According to HSE06 hybrid DFT, a Sb_{Fe} center in βII-lithium iron orthosilicate (substituted fraction x = 1/4) has a total spin moment per cell of 11 μ_B and a maximum site-projected spin moment of 3.419 μ_B.
According to DFT (PBEsol), an Ir_{Ga} center in zinc-blende gallium mononitride (space group #216) (substituted fraction x = 1/16) has a total spin moment per cell of 1.996 μ_B and a maximum site-projected spin moment of 0.747 μ_B.